DFT (r2SCAN) predicts that β-molybdenum monoboride in Cmcm, orthorhombic (uniaxial strain ε = +1.6% along [010]) has an energy relative to the unstrained cell of 3.370 meV/atom and a uniaxial stress, positive in tension of 6.284 GPa.
DFT (r2SCAN) predicts that Cs2CaZn2Te4 in C2/m, monoclinic has an energy of formation of -1.16 eV/atom.
DFT (r2SCAN) predicts that TiV3Mn4 in Pmmm, orthorhombic (remark: doubtful) has a net moment of 0.09 μB/atom.
r2SCAN+rVV10 predicts that Mo3WTe8 in Imm2, orthorhombic (uniaxial strain ε = -0.8% along [100]) (remark: doubtful) has a hole mass (harmonic mean over directions) of 1.399 m_e.